DFT results

r2SCAN predicts that Ce₃Th₄O₁₄ (C2/m, No. 12) has a self-trapped hole level depth of 0.85 eV and a stabilisation energy of the self-trapped hole relative to the delocalised hole of 0.186 eV.
r2SCAN predicts that Ca2SnO4 (Pbam) has a self-trapped hole level depth of 1.58 eV, a stabilisation energy of the self-trapped hole relative to the delocalised hole of 0.57 eV and a depth of the self-trapped hole level on O of 1.58 eV.